First-principles data

When ZrPd7Au4 [P-1] is calculated with r2SCAN, the formation energy is -0.36 eV/atom.
When LaYPdAg [Amm2] is calculated with r2SCAN, the bulk modulus is 68 GPa.